SnGe3STeSe2 (Pm, no. 6) was studied in AM05 (remark: doubtful: the cell and its end members may not have kept one structure), where its energy of mixing from SnGe3STe3 and SnGe3SSe3 in the Pm structure equals -6.652 meV/atom.